Calculated properties

Calculations on a Zn atom (bonded to 4 O; 1.51 Å from the defect) at an O vacancy (charge +2; the missing O was bonded to 4 Zn; nearest metals Zn at 1.5 Å, Zn at 1.9 Å, Zn at 2.8 Å, Zn at 2.9 Å and Zn at 3.0 Å) in amorphous In-Zn-O with In:Zn = 1:3 with DFT-r2SCAN (remark: such values missed their lab check; a learned potential made the glass; includes a lasting rearrangement of the glass) yield a quadrupole coupling C_Q of ⁶⁷Zn of 27.2 MHz and a field-gradient asymmetry η of 0.32.

With DFT-r2SCAN, we obtain for a Zn atom (bonded to 4 O at 1.98 to 2.07 Å) in amorphous oxide with a metal composition of In:Ga:Zn = 3:2:1 (quenched structure 8, no defects) (remark: such values missed their lab check; a learned potential made the glass) a quadrupole coupling C_Q of ⁶⁷Zn of 19.4 MHz and a field-gradient asymmetry η of 0.27.

Calculations on a Zn atom (bonded to 4 O; 3.06 Å from the defect) at an O vacancy holding one H (charge -1; as H on metal; the missing O was bonded to 3 In; nearest metals In at 1.7 Å, In at 1.8 Å, In at 2.2 Å, Zn at 3.1 Å and In at 3.2 Å) in amorphous InGaZnO4 (a-InGaZnO4) with HSE06 on r²SCAN geometries (remark: such values missed their lab check; a learned potential made the glass; it may ionize in a larger cell; metals trap two of the electrons, and in HSE06 such forms are almost never as stable as charge +1) yield a quadrupole coupling C_Q of ⁶⁷Zn of 28.1 MHz.

Calculations on a Zn atom (with a share of the trapped electrons; neighbours O at 1.93, 2.00 and 2.05 Å; nearest metal Zn at 2.59 Å; 1.72 Å from the defect) at an O vacancy (charge 0; the missing O was bonded to 1 In and 3 Zn; nearest metals Zn at 1.7 Å, Zn at 1.7 Å, Zn at 1.7 Å, In at 2.5 Å and In at 3.4 Å) in amorphous In-Zn-O with In:Zn = 1:5 with HSE06 on r²SCAN geometries (remark: such values missed their lab check; a learned potential made the glass) yield a quadrupole coupling C_Q of ⁶⁷Zn of 17.1 MHz and a field-gradient asymmetry η of 0.67.

With HSE06 on r²SCAN geometries, we obtain for a Zn atom (bonded to 4 O; 3.83 Å from the defect) at an O vacancy holding one H (charge -1; as H on metal; the missing O was bonded to 1 Ga and 3 Zn; nearest metals Ga at 1.7 Å, Zn at 1.8 Å, Zn at 2.3 Å, Zn at 2.6 Å and Zn at 3.1 Å) in amorphous Ga-Zn oxide (Ga:Zn = 1:5) (remark: such values missed their lab check; a learned potential made the glass; it may ionize in a larger cell; metals trap two of the electrons, and in HSE06 such forms are almost never as stable as charge +1; the sign means little, as η is near 1) a quadrupole coupling C_Q of ⁶⁷Zn of -22.4 MHz.

Calculations on a Zn atom (bonded to 5 O; 3.82 Å from the defect) at an O vacancy (charge +2; the missing O was bonded to 2 In and 2 Zn; nearest metals In at 2.0 Å, In at 2.2 Å, Zn at 2.6 Å, Zn at 2.9 Å and Zn at 3.1 Å) in amorphous In-Ga-Zn oxide (In:Ga:Zn = 3:1:1) with LAK on r²SCAN geometries (remark: such values missed their lab check; a learned potential made the glass; includes a lasting rearrangement of the glass; the sign means little, as η is near 1) yield a quadrupole coupling C_Q of ⁶⁷Zn of 14.3 MHz.

With LAK on r²SCAN geometries, we obtain for a Zn atom (bonded to 4 O; 2.77 Å from the defect) at interstitial H (charge -1; as a hydroxyl; nearest metals Zn at 2.5 Å, Zn at 2.6 Å, Zn at 2.7 Å, Zn at 2.8 Å and Zn at 2.9 Å) in amorphous In-Zn-O with In:Zn = 1:2 (remark: such values missed their lab check; a learned potential made the glass; it may ionize in a larger cell; metals trap two of the electrons, and in HSE06 such forms are almost never as stable as charge +1; includes a lasting rearrangement of the glass) a quadrupole coupling C_Q of ⁶⁷Zn of 15.0 MHz.

With LAK on r²SCAN geometries, we obtain for a Zn atom (bonded to 4 O; to 5 O without the defect; 3.65 Å from the defect) at an O vacancy (charge +2; the missing O was bonded to 1 In, 1 Ga and 1 Zn; nearest metals Zn at 2.7 Å, Zn at 2.7 Å, Ga at 2.8 Å, In at 3.1 Å and Ga at 3.6 Å) in amorphous oxide with a metal composition of In:Ga:Zn = 2:1:2 (remark: such values missed their lab check; a learned potential made the glass; includes a lasting rearrangement of the glass; the sign means little, as η is near 1) a quadrupole coupling C_Q of ⁶⁷Zn of 17.5 MHz.

Calculations on a Zn atom (bonded to 4 O; 2.42 Å from the defect) at interstitial H (charge +1; as a hydroxyl; nearest metals Zn at 2.4 Å, In at 2.6 Å, Zn at 2.8 Å, In at 2.9 Å and In at 2.9 Å) in amorphous In-Zn-O with In:Zn = 2:1 with LAK on r²SCAN geometries (remark: such values missed their lab check; a learned potential made the glass) yield a quadrupole coupling C_Q of ⁶⁷Zn of 22.0 MHz.

With LAK on r²SCAN geometries, we obtain for a Zn atom (bonded to 4 O; 3.47 Å from the defect) at interstitial H (charge +1; as a hydroxyl; nearest metals Ga at 2.4 Å, Ga at 2.5 Å, Zn at 2.5 Å, Ga at 2.6 Å and Ga at 3.4 Å) in amorphous Ga-Zn-O with Ga:Zn = 2:1 (remark: such values missed their lab check; a learned potential made the glass; includes a lasting rearrangement of the glass; the sign means little, as η is near 1) a quadrupole coupling C_Q of ⁶⁷Zn of -25.9 MHz.

With LAK on r²SCAN geometries, we obtain for a Zn atom (bonded to 3 O; 3.52 Å from the defect) at interstitial H (charge -1; as a hydroxyl; nearest metals Zn at 2.3 Å, Zn at 2.4 Å, Zn at 2.4 Å, Zn at 2.7 Å and Ga at 2.9 Å) in amorphous Ga-Zn-O with Ga:Zn = 1:2 (remark: such values missed their lab check; a learned potential made the glass; it may ionize in a larger cell; metals trap two of the electrons, and in HSE06 such forms are almost never as stable as charge +1; includes a lasting rearrangement of the glass) a quadrupole coupling C_Q of ⁶⁷Zn of 53.7 MHz.

Calculations on a Zn atom (bonded to 4 O; 2.69 Å from the defect) at interstitial H (charge +1; as a hydroxyl; nearest metals In at 2.6 Å, In at 2.6 Å, Zn at 2.7 Å, Zn at 2.7 Å and In at 3.0 Å) in amorphous In-Ga-Zn oxide (In:Ga:Zn = 5:1:6) with HSE06 on r²SCAN geometries (remark: such values missed their lab check; a learned potential made the glass; the sign means little, as η is near 1) yield a quadrupole coupling C_Q of ⁶⁷Zn of -13.1 MHz.

With HSE06 on r²SCAN geometries, we obtain for a Zn atom (bonded to 4 O; 3.09 Å from the defect) at interstitial H (charge -1; as H on metal; nearest metals Zn at 1.7 Å, Zn at 1.9 Å, Zn at 2.0 Å, Zn at 3.1 Å and Zn at 3.4 Å) in amorphous oxide with a metal composition of In:Ga:Zn = 1:3:6 (remark: such values missed their lab check; a learned potential made the glass; usually not the lowest form at this charge; includes a lasting rearrangement of the glass) a quadrupole coupling C_Q of ⁶⁷Zn of -23.0 MHz.

Calculations on a Zn atom (bonded to 3 O; to 4 O without the defect; 1.71 Å from the defect) at an O vacancy (charge 0; the missing O was bonded to 2 In and 1 Zn; nearest metals Zn at 1.7 Å, In at 2.1 Å, In at 2.5 Å, Zn at 2.7 Å and In at 3.0 Å) in amorphous In-Zn-O with In:Zn = 5:1 with DFT-r2SCAN (remark: such values missed their lab check; a learned potential made the glass; it may ionize in a larger cell; the sign means little, as η is near 1) yield a quadrupole coupling C_Q of ⁶⁷Zn of -8.9 MHz and a field-gradient asymmetry η of 0.94.

With DFT-r2SCAN, we obtain for a Zn atom (bonded to 4 O at 1.92 to 2.04 Å) in amorphous In-Zn oxide (In:Zn = 1:1) (defect-free, quenched sample 7) (remark: such values missed their lab check; a learned potential made the glass) a quadrupole coupling C_Q of ⁶⁷Zn of 18.5 MHz and a field-gradient asymmetry η of 0.62.

Calculations on a Zn atom (bonded to 4 O; 2.57 Å from the defect) at interstitial H (charge +1; as a hydroxyl; nearest metals Ga at 2.5 Å, Zn at 2.5 Å, Zn at 2.6 Å, In at 2.8 Å and Ga at 3.0 Å) in amorphous In-Ga-Zn oxide (In:Ga:Zn = 1:2:1) with LAK on r²SCAN geometries (remark: such values missed their lab check; a learned potential made the glass) yield a quadrupole coupling C_Q of ⁶⁷Zn of -24.3 MHz.

With LAK on r²SCAN geometries, we obtain for a Zn atom (bonded to 3 O; to 4 O without the defect; 1.98 Å from the defect) at an O vacancy holding one H (charge -1; as H on metal; the missing O was bonded to 1 In and 3 Zn; nearest metals In at 1.6 Å, Zn at 2.0 Å, Zn at 2.0 Å, Zn at 2.2 Å and Zn at 3.1 Å) in amorphous In-Ga-Zn oxide (In:Ga:Zn = 2:1:3) (remark: such values missed their lab check; a learned potential made the glass; it may ionize in a larger cell; metals trap two of the electrons, and in HSE06 such forms are almost never as stable as charge +1) a quadrupole coupling C_Q of ⁶⁷Zn of -11.6 MHz.

With DFT-r2SCAN, we obtain for a Zn atom (bonded to 4 O; 2.44 Å from the defect) at interstitial H (charge +1; as a hydroxyl; nearest metals Zn at 2.3 Å, Zn at 2.4 Å, Zn at 2.4 Å, Zn at 2.6 Å and Ga at 3.6 Å) in amorphous Ga-Zn oxide (Ga:Zn = 1:1) (remark: such values missed their lab check; a learned potential made the glass) a quadrupole coupling C_Q of ⁶⁷Zn of 31.1 MHz and a field-gradient asymmetry η of 0.20.

With LAK on r²SCAN geometries, we obtain for a Zn atom (bonded to 4 O and 1 H; to 4 O without the defect; 1.87 Å from the defect) at an O vacancy holding one H (charge +1; as H on metal; the missing O was bonded to 2 Ga and 1 Zn; nearest metals Ga at 1.8 Å, Zn at 1.9 Å, Ga at 2.8 Å, Ga at 3.2 Å and In at 3.5 Å) in amorphous oxide with a metal composition of In:Ga:Zn = 10:1:1 (remark: such values missed their lab check; a learned potential made the glass) a quadrupole coupling C_Q of ⁶⁷Zn of -15.7 MHz.

Calculations on a Zn atom (bonded to 4 O at 1.88 to 2.04 Å) in amorphous In-Ga-Zn oxide (In:Ga:Zn = 1:3:2) (defect-free, quenched sample 8) with HSE06 on r²SCAN geometries (remark: such values missed their lab check; a learned potential made the glass) yield a quadrupole coupling C_Q of ⁶⁷Zn of -25.7 MHz.

Calculations on a Zn atom (bonded to 4 O; 3.96 Å from the defect) at an O vacancy with one H 2.5 Å away (charge -1; as H on metal; the missing O was bonded to 2 In, 1 Ga and 1 Zn; the metals nearest to the vacant site are In at 1.8 Å, In at 1.9 Å, In at 2.7 Å, In at 3.3 Å and Ga at 3.6 Å) in amorphous oxide with a metal composition of In:Ga:Zn = 5:1:3 with HSE06 on r²SCAN geometries (remark: such values missed their lab check; a learned potential made the glass; it may ionize in a larger cell; metals trap two of the electrons, and in HSE06 such forms are almost never as stable as charge +1) yield a quadrupole coupling C_Q of ⁶⁷Zn of 13.4 MHz.

With LAK on r²SCAN geometries, we obtain for a Zn atom (neighbours O at 1.94, 2.03 and 2.04 Å; H at 1.69 Å; nearest metal Zn at 2.67 Å; 1.69 Å from the defect) at an O vacancy holding one H (charge +1; as H on metal; the missing O was bonded to 1 In and 3 Zn; nearest metals Zn at 1.8 Å, Zn at 1.8 Å, Zn at 2.0 Å, In at 2.4 Å and Ga at 3.6 Å) in amorphous In-Ga-Zn oxide (In:Ga:Zn = 1:1:4) (remark: such values missed their lab check; a learned potential made the glass) a quadrupole coupling C_Q of ⁶⁷Zn of -16.2 MHz and a field-gradient asymmetry η of 0.38.

Calculations on a Zn atom (neighbours O at 1.92, 2.00, 2.05 and 2.07 Å; nearest metal Ga at 2.95 Å; 2.9 Å from the defect) at interstitial H (charge +1; as a hydroxyl; nearest metals Zn at 2.5 Å, Ga at 2.6 Å, In at 2.6 Å, Ga at 2.8 Å and Ga at 2.8 Å) in amorphous oxide with a metal composition of In:Ga:Zn = 1:4:1 with DFT-r2SCAN (remark: such values missed their lab check; a learned potential made the glass; includes a lasting rearrangement of the glass; the sign means little, as η is near 1) yield a quadrupole coupling C_Q of ⁶⁷Zn of -24.1 MHz and a field-gradient asymmetry η of 0.90.